Computed values

formula	symmetry	functional	result
rhombohedral Sc2Zr10Ga4C7I	R-3m, no. 166	DFT (r2SCAN)	bulk elastic modulus 134 GPa
orthorhombic CuNb29N50	Amm2, no. 38	DFT (r2SCAN)	formation energy per atom -1.0 eV atom⁻¹